First-principles data

One He atom in vitreous Y2O3 (at one cell's bottleneck, in a ring of 4 Y and 4 O atoms, centred 2.01 Å from the nearest atom of the undisturbed glass, closest contact He to O 2.20 Å) was studied in r2SCAN+rVV10 (remark: a learned potential made the glass), where its hop distance over the barrier equals 6.3 Å, its largest net atomic displacement in the glass network on barrier crossing equals 0.2 Å, its single-hop migration barrier from the shallower site (coarser settings) equals 0.44 eV and its saddle-point energy of that single hop relative to its lower-energy endpoint (lower-precision settings) equals 0.45 eV.
Within r2SCAN+rVV10, one H2 molecule in vitreous Si4O5N2 (at one cell's bottleneck, in a ring of 7 Si, 4 N and 3 O atoms, centred 2.22 Å from the nearest atom of the undisturbed glass, closest contact H to O 2.25 Å) (remark: a learned potential made the glass) is found to have a hop distance over the barrier of 3.4 Å, a largest net atomic displacement in the glass network on barrier crossing of 0.2 Å, a single-hop migration barrier from the shallower site (coarser settings) of 0.02 eV and a saddle-point energy of that single hop relative to its lower-energy endpoint (lower-precision settings) of 0.31 eV.